Crystal, Space group, Functional, Formation energy [eV/atom]
tetragonal Rb2MgZnF6, P4/mmm, r2SCAN meta-GGA, -3.18